First-principles data

CuSnO2 in P4mm by LDA (VWN) => average band velocity magnitude at EF 3.492 10⁵ m/s